We ran r2SCAN+rVV10 on one He atom on free-standing pristine monolayer 1H-WS2 (at the transition state for passing through) and found that its highest harmonic normal-mode frequency of the guest with all host atoms fixed is 938 cm-1, its 2nd highest guest harmonic frequency in the rigid-sheet approximation is 895 cm-1 and its real wavenumber along the path with the sheet held still is 164 cm-1.